Simulation summary

RuPtNi2Al8 (space group C2, monoclinic) was studied in GGA-PBE, where its lattice constant a equals 7.857 Å, its lattice constant b equals 5.979 Å, its lattice constant c equals 7.867 Å, its density equals 5.706 g/cm³, its mean distance to the nearest neighbour equals 2.532 Å and its β of the conventional cell equals 97.59 °.
WGe2SiO8 (space group Imm2, orthorhombic) (under 4 GPa) was studied in r²SCAN, where its lattice constant a equals 6.112 Å, its lattice constant b equals 6.234 Å, its lattice constant c equals 5.923 Å, its density equals 7.140 g/cm³, its mean distance to the nearest neighbour equals 1.829 Å and its mean distance from the W site to its 6 nearest neighbours equals 1.974 Å.
Within GGA-PBE, La2Co12P7 (space group P-6, hexagonal) is found to have a lattice constant a of 9.132 Å and a lattice constant c of 3.647 Å.
Within PBE+D3(BJ), Mo2SSe2Te (space group P3m1, trigonal) is found to have a lattice constant a of 3.293 Å, a lattice constant c of 12.80 Å, a density of 7.042 g/cm³, a mean distance to the nearest neighbour of 2.520 Å, a shortest distance from S to its first shell of neighbours of 2.425 Å and a longest distance from S to its first shell of neighbours of 2.425 Å.
Within GGA-PBEsol, Ba2ZrSnO6 (space group P4/mmm, tetragonal) (+3.6% (110) biaxial strain) is found to have a lattice constant a of 5.911 Å, a lattice constant c of 4.323 Å, a density of 6.393 g/cm³, a mean distance to the nearest neighbour of 2.262 Å, a shortest distance from Ba to its first shell of neighbours of 2.955 Å and a longest distance from Ba to its first shell of neighbours of 3.045 Å.
HfVO4 (space group I-4m2) (started as I-4m2) was studied in GGA-PBEsol, where its lattice constant a equals 3.840 Å, its lattice constant c equals 9.925 Å, its density equals 6.657 g/cm³, its mean distance to the nearest neighbour equals 1.947 Å and its shortest distance from V to another atom equals 1.930 Å.
LaMnPS (space group P4/nmm) (at 12 GPa) was studied in GGA-PBEsol, where its lattice constant a equals 3.683 Å, its lattice constant c equals 9.693 Å, its density equals 6.488 g/cm³, its mean distance to the nearest neighbour equals 2.492 Å, its shortest distance from La to its first shell of neighbours equals 2.854 Å and its longest distance from La to its first shell of neighbours equals 3.240 Å.
TlIn3PAs3 (space group Amm2, orthorhombic) was studied in GGA-PBE, where its lattice constant a equals 4.362 Å, its lattice constant b equals 8.728 Å, its lattice constant c equals 12.35 Å, its density equals 5.685 g/cm³ and its mean distance to the nearest neighbour equals 2.652 Å.
Mg3ZnTe4 (space group Cmmm, orthorhombic) was studied in r²SCAN, where its lattice constant a equals 8.463 Å, its lattice constant b equals 11.67 Å, its lattice constant c equals 4.208 Å, its density equals 5.186 g/cm³, its mean distance to the nearest neighbour equals 2.827 Å and its shortest distance from Te to its first shell of neighbours equals 2.683 Å.
Within GGA-PBEsol, Ag3Cu3Sn2 (space group Pm, monoclinic) is found to have a lattice constant a of 5.075 Å, a lattice constant b of 4.521 Å, a lattice constant c of 5.609 Å, a density of 9.700 g/cm³, a mean distance to the nearest neighbour of 2.736 Å and a β of the conventional cell of 91.07 °.
VPtTe4 (space group P2/m, monoclinic) (-0.75% uniaxial deformation along [001]) was studied in PBE+D3(BJ), where its lattice constant a equals 5.662 Å, its lattice constant b equals 3.848 Å, its lattice constant c equals 6.797 Å, its density equals 8.483 g/cm³, its mean distance to the nearest neighbour equals 2.693 Å and its shortest distance from Te to its first shell of neighbours equals 2.680 Å.
CsScCl4 (space group P42/nmc, tetragonal) (-1% (001) biaxial strain) was studied in GGA-PBEsol, where its lattice constant a equals 7.068 Å, its lattice constant c equals 8.807 Å, its density equals 2.413 g/cm³, its mean distance to the nearest neighbour equals 2.523 Å, its shortest distance from Cl to its first shell of neighbours equals 2.320 Å and its longest distance from Cl to its first shell of neighbours equals 2.320 Å.